- Rb3TeO3F3 in R3, no. 146: PBEsol electron effective mass 0.68 m_0